- clean ruthenium (0001) surface, reaction Ru(tmm)(CO)3 → C7H5O3Ru* + H* (by C-H scission; Ru(tmm)(CO)3 = tricarbonyl(trimethylenemethane)ruthenium) at a full inhibitor layer of 1,3-dimethylimidazol-2-ylidene (bound by IMe → C5H7N2* + ½ H2; 3.8 per nm²), surface cell area 1.57 nm²: rev-vdW-DF2//r²SCAN+rVV10 (remark: not checked against measurements; from a constrained structure, not a true saddle) transition-state energy relative to the separated reactants 3.81 eV, ETS − EIS, with the adsorbed state as initial state (IS) 4.26 eV, ΔETS = ETS(with inhibitor) − ETS(without inhibitor), best site on each surface 6.84 eV
- clean tungsten (110) surface, reaction Ru(EtCp)2 → Ru(EtCp)* + EtCp* (Ru(EtCp)2 = bis(ethylcyclopentadienyl)ruthenium) at a full inhibitor layer of butanal (bound by butanal → C4H7O* + ½ H2; 4.0 per nm²), surface cell area 1.48 nm²: optB88-vdW//r²SCAN+rVV10 (remark: not checked against measurements; from a constrained structure, not a true saddle; the inhibitors move aside, over an unknown barrier) transition-state energy relative to the separated reactants 4.94 eV, ETS − EIS, with the adsorbed state as initial state (IS) 5.82 eV, ΔETS = ETS(with inhibitor) − ETS(without inhibitor), best site on each surface 7.70 eV
- a-Si3N4 surface bearing 4.3 NH2 groups and 4.3 NH groups per nm², reaction [C5H7O2]* + Mo(CO)6 → [C5H7O2]Mo(CO)5* + CO at a full inhibitor layer of acetylacetone (enol) (bound by Hacac + NH2* → C5H7O2* + NH3; 3.4 per nm²), surface cell area 1.16 nm²: rev-vdW-DF2//r²SCAN+rVV10 (remark: not checked against measurements; its edge-sharing tetrahedra may be unusually reactive; one patch of a glass that a learned potential made; the slab has a lower form) transition-state energy relative to the separated reactants 0.75 eV, ETS − EIS, with the adsorbed state as initial state (IS) 1.17 eV, energy change of reaction from isolated reactants to adsorbed products 0.40 eV, reaction energy including product desorption, relative to the separated reactants 0.35 eV
- model native oxide of W: a-WO3, 4.1 OH nm⁻², reaction O-H* + HfCl4 → O-HfCl3* + HCl at a full inhibitor layer of bis(dimethylamino)dimethylsilane (bound by SiMe2(NMe2)2 + 2 H* → SiC4H13N* + C2H7N; 2.0 per nm²), less one molecule per cell,, surface cell area 1.46 nm²: r²SCAN+rVV10 (remark: not checked against measurements; an unconfirmed saddle; one patch of a glass that a learned potential made) transition-state energy relative to the separated reactants -1.45 eV, ETS − EIS, with the adsorbed state as initial state (IS) 0.61 eV, ΔETS = ETS(with inhibitor) − ETS(without inhibitor), best site on each surface -0.62 eV
- clean C54-TiSi2(001), reaction [CH3O]* + Ru(tmm)(CO)3 → [CH3O]Ru(tmm)(CO)2* + CO (Ru(tmm)(CO)3 = tricarbonyl(trimethylenemethane)ruthenium) at a full inhibitor layer of trimethoxy(propyl)silane (bound by Si(nPr)(OMe)3 → SiC5H13O2* + CH3O*; 1.3 per nm²), surface cell area 1.57 nm²: optB88-vdW//r²SCAN+rVV10 (remark: not checked against measurements; a higher saddle may lie on the way; a spectator ligand has slipped on or left its metal; an unconfirmed saddle; the slab has a lower form) transition-state energy relative to the separated reactants 0.21 eV, ETS − EIS, with the adsorbed state as initial state (IS) 1.10 eV
- amorphous Al2O3 with 7.2 OH per nm², reaction [C2H5O]* + MoOCl4 → Cl* + [C2H5O]MoOCl3 at a full inhibitor layer of ethanol (bound by EtOH + OH* → C2H5O* + H2O; 5.4 per nm²), 1.11 nm² cell: r²SCAN+rVV10 (remark: not checked against measurements; from a constrained structure, not a true saddle; one patch of a glass that a learned potential made; the slab has a lower form) transition-state energy relative to the separated reactants -0.12 eV, ETS − EIS, with the adsorbed state as initial state (IS) 0.39 eV
- amorphous organosilica (SiCOH) with a quarter of its siloxane linkages replaced by Si-CH2-Si (represented by Si32C16O48H32), reaction Si-O + H2 → Si-H + H-O of one molecule with one Si-O bond, one bond selected for low ETS, r = 1.63 Å, θ(Si–O–Si) = 127°, nearest neighbors of attacked Si: 3 O and 1 C, of leaving O: 2 Si: r²SCAN on r²SCAN+rVV10 geometries (remark: barely checked against measurements; the glass is a bond-switching model; probably about 0.2 eV too low, to judge by coupled cluster on molecules; the highest of 2 saddles) E(TS) − E(free molecule) − E(empty glass) 2.44 eV, ETS − E(lowest state of the molecule beside the bond) 2.43 eV
- amorphous TiO2 with 4.1 OH/nm², reaction [C4H9O3P]H* + MoCl5 → [C4H9O3P]MoCl4* + HCl at a full inhibitor layer of butylphosphonic acid (bound by BuPO3H2 + OH* → PC4H10O3* + H2O; 3.4 per nm²), less one molecule per cell,, surface cell area 1.46 nm²: rev-vdW-DF2//r²SCAN+rVV10 (remark: not checked against measurements; from a constrained structure, not a true saddle; one patch of a glass that a learned potential made; the products lie above the transition state; the reference layer relaxed to a lower form) transition-state energy relative to the separated reactants -0.56 eV
- amorphous SiO2 with 4.1 OH per nm², reaction O-H* + InCp → O-In* + CpH (InCp = (cyclopentadienyl)indium) at a full inhibitor layer of (dimethylamino)trimethylsilane (bound by SiMe3(NMe2) + H* → SiC3H9* + C2H7N; 2.8 per nm²), less one molecule per cell,, 1.45 nm² cell: rev-vdW-DF2//r²SCAN+rVV10 (remark: not checked against measurements; one patch of a glass that a learned potential made; the slab has a lower form) transition-state energy relative to the separated reactants 0.32 eV, ETS − EIS, with the adsorbed state as initial state (IS) 0.86 eV, ΔETS = ETS(with inhibitor) − ETS(without inhibitor), best site on each surface 0.29 eV, energy change of reaction from isolated reactants to adsorbed products -0.25 eV, reaction energy including product desorption, relative to the separated reactants 0.25 eV
- bare TiN(100), reaction [CH3O]* + Ru(PhEt)(Et-chd) → [CH3O]Ru(PhEt)* + Et-chd (Ru(PhEt)(Et-chd) = (1-ethyl-1,4-cyclohexadiene)(ethylbenzene)ruthenium) at a full inhibitor layer of trimethoxy(propyl)silane (bound by Si(nPr)(OMe)3 → SiC5H13O2* + CH3O*; 1.7 per nm²), less one molecule per cell,, 1.78 nm² cell: rev-vdW-DF2//r²SCAN+rVV10 (remark: not checked against measurements; a spectator ligand has slipped on or left its metal; from a constrained structure, not a true saddle) transition-state energy relative to the separated reactants 2.03 eV, ETS − EIS, with the adsorbed state as initial state (IS) 2.97 eV
- amorphous HfO2 with 6.7 OH/nm², reaction O-[C5H13O2Si]* + Hf(NMe2)4 → O-Hf(NMe2)3* + [C5H13O2Si]NMe2* (Hf(NMe2)4 = tetrakis(dimethylamido)hafnium) at a full inhibitor layer of trimethoxy(propyl)silane (bound by Si(nPr)(OMe)3 + H* → SiC5H13O2* + CH4O; 2.5 per nm²), surface cell area 1.19 nm²: HSE06-D3(BJ)//r²SCAN+rVV10 (remark: not checked against measurements; from a constrained structure, not a true saddle; one patch of a glass that a learned potential made) transition-state energy relative to the separated reactants 2.93 eV, ETS − EIS, with the adsorbed state as initial state (IS) 3.63 eV
- Ga2O3 with an amorphous structure, reaction Ga-O + H2O → Ga-OH + H-O of one molecule with one Ga-O bond, attack on Ga bonded to 4 O, cleaving one typical 1.82 Å bond to O that links 3 Ga, at 119° and 133° to that bond: r²SCAN+rVV10 (remark: barely checked against measurements; a learned potential made the glass; other bonds change too; probably about 0.2 eV too low, to judge by coupled cluster on molecules; the search is unsure in glasses with a metal; the attacked bond doesn't fully break) E(TS) − E(free molecule) − E(empty glass) 1.08 eV, ETS − E(lowest state of the molecule beside the bond) 1.95 eV